{"compound": "HgSnSr", "space_group": "Cmc21, orthorhombic", "system": "Zr_{Sr} center, 1 of 8 replaced", "method": "r2SCAN meta-GGA", "unit-cell edge length a [Å]": 4.959, "b-axis lattice constant [Å]": 8.525, "unit cell dimension c [Å]": 8.107, "avg. dopant–NN distance (14 neighbors) [Å]": 3.515, "change in average atomic volume [%]": -2.621}
{"compound": "Cu3NaS2Se2Zr", "space_group": "Cmm2, orthorhombic", "method": "DFT-LDA", "ΔH_f [eV per atom]": -0.8}